First-principles data

We ran DFT (LDA) on C15 ZrCo$_{2}$ (Fd$\bar{3}$m) and found that its density of states within about 0.2 eV of the Fermi level is 1.262 states/eV per atom. We ran SCAN on CaRh2O6 (P-31m) (on the lattice of SrRh2O6) (remark: doubtful: the average over energy may be far from the value at the Fermi level itself, and can even change the other way) and found that its density of states within about 0.2 eV of the Fermi level is 0.511 states/eV per atom. We ran DFT-PBEsol on YRh2B2C (I4/mmm) (at 20 GPa) and found that its density of states within about 0.2 eV of the Fermi level is 0.316 states/eV per atom. We ran PBEsol+SOC on PdCrS$_{4}$ (P2/m) and found that its density of states within about 0.2 eV of the Fermi level is 0.456 states/eV per atom, its largest spin moment on one atom is 2.511 μB and its largest orbital moment on one atom, in size is 0.024 μB. We ran DFT-HSE06 on CsCl-type FeSi and found that its density of states within about 0.2 eV of the Fermi level is 0.040 states/eV per atom. We ran HISS on V$_{3}$Ga (P6$_{3}$/mmc) (remark: doubtful: the average over energy may be far from the value at the Fermi level itself, and can even change the other way) and found that its density of states within about 0.2 eV of the Fermi level is 0.532 states/eV per atom. We ran DFT (LDA) on Sr$_{2}$Fe$_{4}$GeP$_{3}$ (Amm2) and found that its density of states within about 0.2 eV of the Fermi level is 0.544 states/eV per atom. When D019 WCo3 (P63/mmc) (+1.6% biaxial strain in the (10-10) plane, other dimensions held) is calculated with DFT-r2SCAN, the density of states within about 0.2 eV of the Fermi level is 0.526 states/eV per atom, the spin polarisation near the Fermi level is 12.84 % and the largest spin moment on one atom is 0.886 μB. When C$_{2}$CuN$_{2}$Se$_{2}$ (C2/m) (at 0.5 GPa) is calculated with r2SCAN+D4 (remark: doubtful), the density of states within about 0.2 eV of the Fermi level is 0.240 states/eV per atom and the largest spin moment on one atom is 0.221 μB. We ran r2SCAN+rVV10 on rammelsbergite (NiAs$_{2}$) (Pnnm) (ε$_{biax}$ = +2.25% in the (001) plane) and found that its density of states within about 0.2 eV of the Fermi level is 0.389 states/eV per atom, its energy relative to the unstrained cell is 9.749 meV/atom and its mean in-plane stress, positive in tension is 4.389 GPa. When Tl$_{3}$GaAlSb$_{5}$ (Imm2) (lattice parameters set to In$_{3}$GaAlSb$_{5}$ values) is calculated with DFT-r2SCAN, the density of states within about 0.2 eV of the Fermi level is 0.030 states/eV per atom. We ran r2SCAN+rVV10 on VMo$_{2}$Se$_{6}$ (P$\bar{3}$1m) and found that its density of states within about 0.2 eV of the Fermi level is 0.340 states/eV per atom. We ran DFT-HSE06 on B11 TiAu (P4/nmm) (+1% biaxial strain in the (001) plane) and found that its density of states within about 0.2 eV of the Fermi level is 0.399 states/eV per atom and its mean Fermi velocity is 5.697 10⁵ m/s. When ordered CdS$_{0.6}$Se$_{0.4}$ (Immm) (shear strain of +0.75% between the [001] and [100] directions) is calculated with DFT-PBEsol, the density of states within about 0.2 eV of the Fermi level is 0.203 states/eV per atom, the energy relative to the unstrained cell is 0.137 meV/atom and the shear stress is 0.331 GPa. When TiCu$_{3}$ (Pm$\bar{3}$m) (lattice parameters set to TiPd$_{3}$ values) is calculated with DFT-HSE06, the density of states within about 0.2 eV of the Fermi level is 0.624 states/eV per atom, the spin polarisation near the Fermi level is 37.42 % and the largest spin moment on one atom is 1.561 μB. When SnSeTe (C2/m) is calculated with DFT-HSE06, the density of states within about 0.2 eV of the Fermi level is 0.392 states/eV per atom. When SrPbZrVO6 (F-43m) is calculated with vdW-DF-C09, the density of states within about 0.2 eV of the Fermi level is 0.327 states/eV per atom, the spin polarisation near the Fermi level is 92.09 % and the largest spin moment on one atom is 0.881 μB. When Y2ScInSb4 (I-4m2) is calculated with DFT-PBEsol, the density of states within about 0.2 eV of the Fermi level is 0.362 states/eV per atom. We ran DFT-r2SCAN on Sr$_{2}$Au$_{3}$AlPb$_{4}$ (P$\bar{4}$m2) and found that its density of states within about 0.2 eV of the Fermi level is 0.363 states/eV per atom. When ordered HgS$_{0.25}$Se$_{0.5}$Te$_{0.25}$ (P4mm) is calculated with DFT-PBEsol, the density of states within about 0.2 eV of the Fermi level is 0.517 states/eV per atom, the shear modulus (Hill average) is 19.74 GPa, the Young's modulus (Hill average) is 53.64 GPa, the elastic constant C11 is 94.97 GPa, the elastic constant C12 is 58.56 GPa and the elastic constant C13 is 47.45 GPa. We ran HSE03 on Lu$_{4}$Co$_{2}$NiZn (R$\bar{3}$m) (lattice parameters set to Sc$_{4}$Co$_{2}$NiZn values) and found that its density of states within about 0.2 eV of the Fermi level is 0.560 states/eV per atom. When HfZrTiTe6 (Cm) (-1% uniaxial strain along [010]) is calculated with DFT (LDA), the density of states within about 0.2 eV of the Fermi level is 0.355 states/eV per atom. When CaCuZn2Se4 (I-42m) is calculated with SCAN+rVV10 (remark: doubtful: the average over energy may be far from the value at the Fermi level itself, and can even change the other way), the density of states within about 0.2 eV of the Fermi level is 0.956 states/eV per atom. When Ba2ScAuSe6 (Fm-3m) is calculated with DFT-PBEsol, the density of states within about 0.2 eV of the Fermi level is 0.609 states/eV per atom. When Ag6CdGa (P4/mmm) is calculated with DFT-PBEsol, the density of states within about 0.2 eV of the Fermi level is 0.304 states/eV per atom. We ran PBEsol+SOC on CsRbRuCl$_{4}$Br$_{2}$ (I$\bar{4}$m2) and found that its density of states within about 0.2 eV of the Fermi level is 0.637 states/eV per atom, its largest spin moment on one atom is 1.363 μB and its largest orbital moment on one atom, in size is 0.225 μB. We ran r2SCAN+SOC on Hf$_{2}$NbAl (Cmcm) (-3% uniaxial deformation along [001], cell otherwise fixed) and found that its density of states within about 0.2 eV of the Fermi level is 0.758 states/eV per atom. We ran WC+SOC on L12 TiPd$_{3}$ and found that its density of states within about 0.2 eV of the Fermi level is 0.615 states/eV per atom and its mean Fermi velocity is 1.954 10⁵ m/s. We ran HISS on Ti$_{5}$Ir (C2/m) and found that its density of states within about 0.2 eV of the Fermi level is 0.768 states/eV per atom. We ran r2SCAN-L on CaCu$_{2}$Sn$_{2}$ (P4/nmm) and found that its density of states within about 0.2 eV of the Fermi level is 0.408 states/eV per atom and its energy relative to the C2/m structure is 31.07 meV/atom. When In$_{5}$N$_{3}$As$_{2}$ (I4/mmm) (at 9 GPa) is calculated with DFT-r2SCAN, the density of states within about 0.2 eV of the Fermi level is 0.233 states/eV per atom. When Mn$_{2}$RuAuSb$_{2}$ (P$\bar{4}$m2) (+3% uniaxial deformation along [110]) is calculated with rMS-RPBEl, the density of states within about 0.2 eV of the Fermi level is 0.574 states/eV per atom, the spin polarisation near the Fermi level is 14.68 %, the largest spin moment on one atom is 3.979 μB, the energy relative to the unstrained cell is 3.070 meV/atom and the uniaxial stress, positive in tension is 1.569 GPa.